Simulation summary

We ran r²SCAN+rVV10 on Mg2AlVN4 (I-4) and found that its enthalpy of formation is -1.28 eV per atom.